When a (110) film of Ba2AuP (about 8 Å thick (on the ordered crystal's own axes), with Sb for the outermost P) is calculated with HISS, the VBM depth below vacuum is 3.24 eV.